DFT results

monoclinic Ba$_3$CuVO$_6$ (C2/c)
functional: PBE+U
ΔE$_f$: -2.57 eV per atom

tetragonal CdSnS$_2$ (P4mm)
functional: LDA (VWN)
⟨v$_F$⟩: 3.781 10⁵ m/s

InAl4Sb5 (R3m)
functional: MACE-MPA-0 (machine-learned potential)
bulk modulus B: 49 GPa

orthorhombic TaNbCN (Pmm2)
functional: rVV10
density of states within about 0.2 eV of the Fermi energy: 0.550 states/eV per atom

TiPbS2Se2 (P3m1), +0.75% biaxial strain in the (0001) plane
functional: rev-vdW-DF2
cell volume per atom: 23.4 Å³ per atom

monoclinic Fe$_2$PtPdNi$_8$ (P2/m), (001)-plane biaxial strain: +1%
functional: DFT (PBE)
cell volume per atom: 12.0 Å³ per atom

cubic ordered Ba$_{0.75}$Ca$_{0.25}$Cl$_2$ (Pm-3m)
functional: DFT (PBE)
static relative permittivity: 10.8

cubic CdNi$_3$Mn$_4$O$_{12}$ (Im-3)
functional: r2SCAN meta-GGA
magnetic moment: 0.30 μ_B/atom

LiFe2ZnAs2 (P4mm)
functional: DFT (PBE)
remark: without LO-TO splitting
maximum zone-center phonon frequency (no LO-TO splitting): 397 1/cm

monoclinic Si$_3$CGe$_2$ (Cm), (010)-plane biaxial strain: +2%
functional: DFT (PBEsol)
cell length a: 16.18 angstrom
cell parameter along the b axis: 3.561 angstrom
c-axis length: 7.508 angstrom
calculated density: 3.822 g/cm^3
average nearest-neighbor distance: 2.129 angstrom
minimum first-shell distance around Ge: 2.283 angstrom

orthorhombic Hf$_2$Ti$_5$N$_7$ (Immm), (001)-plane biaxial strain: -3.6%
functional: PET-OMAD-S (machine-learned potential)
elastic strain energy: 43.91 meV atom⁻¹
average in-plane stress (tensile positive): -20.95 GPa

tetragonal PbZrO$_2$Se (P4/mmm), 5 GPa
functional: HSE03
theoretical lowest direct band-gap energy E$_{dir}$: 1.330 eV

tetragonal HfSi$_2$Ge$_3$ (I-4m2)
functional: DFT (PBEsol)
ΔE$_f$: 0.29 eV per atom

tetragonal Li$_2$MnNb$_2$O$_7$ (I4/mmm)
functional: PBE+U
cell length a: 3.968 angstrom
c-axis length: 18.37 angstrom

tetragonal CuZnBiS$_4$ (I-4), 0.5 GPa
functional: r2SCAN meta-GGA
cell volume per atom: 22.4 Å³ per atom

ZrTiO4 (Pmmn)
functional: DFT (PBE)
cell volume per atom: 10.9 Å³ per atom

trigonal SbPbPO$_6$ (P312), lattice fixed to that of SbPbAsO$_6$
functional: optB86b-vdW
directional harmonic mean hole mass ⟨1/m$_h$*⟩⁻¹: 0.764 m_e

orthorhombic Ba$_3$ZrTi$_2$O$_9$ (Cmm2), +1.6% (100) biaxial strain, out-of-plane dimension fixed
functional: r2SCAN meta-GGA
average nearest-neighbor distance: 2.130 angstrom
minimum first-shell distance around Zr: 2.093 angstrom
largest Zr–ligand distance in the first coordination shell: 2.144 angstrom

IrCu2Al3 (P4/mmm)
functional: PET-OMat-S (machine-learned potential)
G$_{VRH}$: 31.54 GPa
isotropic Young's modulus in the Voigt–Reuss–Hill (VRH) scheme: 88.32 GPa
elastic modulus C$_{11}$: 151.6 GPa
elastic modulus C$_{12}$: 149.4 GPa
elastic modulus C$_{13}$: 132.9 GPa
elastic modulus C$_{33}$: 195.8 GPa

NaMgSb (P4/nmm), -1.2% biaxial strain in the (001) plane
functional: DFT (PBE)
remark: doubtful
average high-frequency dielectric constant: 9.486
directionally averaged long-wavelength refractive index: 3.080

ilmenite-type MgSnO$_3$ (R-3)
functional: PBE0@PBE
theoretical lowest direct band-gap energy E$_{dir}$: 5.513 eV

monoclinic ordered Zr$_{0.25}$Ti$_{0.75}$Si$_{0.75}$Ge$_{0.25}$ (Pm)
functional: DFT (PBEsol)
cell length a: 5.082 angstrom
cell parameter along the b axis: 3.689 angstrom
c-axis length: 6.635 angstrom
calculated density: 5.230 g/cm^3
average nearest-neighbor distance: 2.524 angstrom
conventional unit cell angle β: 90.65 degrees

tetragonal Sc$_2$PBr (P4/mmm), 8 GPa
functional: DFT (PBE)
cell volume per atom: 17.4 Å³ per atom

trigonal SrBiSbO$_6$ (P312), 20 GPa
functional: DFT (PBE)
effective mass of electrons: 0.42 m_e

Bi2TiInO6 (Amm2)
functional: DFT (PBE)
remark: doubtful: it includes the strain energy of another functional's geometry
ΔE$_f$: -1.61 eV per atom

orthorhombic LuYIn$_4$Ga$_2$ (Pmm2), (001)-plane biaxial strain: +1%
functional: SevenNet-0 (machine-learned potential)
elastic strain energy: 0.422 meV atom⁻¹
average in-plane stress (tensile positive): 0.296 GPa

Sr2Au3Sb3O8 (R32)
functional: SevenNet-l3i5 (machine-learned potential)
ΔE$_f$: -1.03 eV per atom

monoclinic Ag$_2$PdSn (Pm)
functional: DFT (PBE)
calculated density: 10.01 g/cm^3
average nearest-neighbor distance: 2.853 angstrom
cell length a: 5.231 angstrom
cell parameter along the b axis: 4.766 angstrom
c-axis length: 5.868 angstrom
conventional unit cell angle β: 90.88 degrees

monoclinic ordered In$_{0.125}$Ga$_{0.75}$Al$_{0.125}$N (Pm), (010)-plane biaxial strain: +0.5%
functional: DFT (PBEsol)
elastic strain energy: 0.669 meV atom⁻¹
average in-plane stress (tensile positive): 1.816 GPa

cubic EuAu$_4$Sb$_{12}$ (Im-3)
functional: PBE+U
ΔE$_f$: -0.11 eV per atom

rhombohedral MgNiO$_2$ (R-3m)
functional: HSE06 hybrid DFT
magnetic moment: 0.50 μ_B/atom

CuO (P42/mmc), -0.8% biaxial strain in the (001) plane
functional: DFT (PBE)
density of states within about 0.2 eV of the Fermi energy: 0.559 states/eV per atom
⟨v$_F$⟩: 2.968 10⁵ m/s
elastic strain energy: 1.308 meV atom⁻¹
average in-plane stress (tensile positive): -1.469 GPa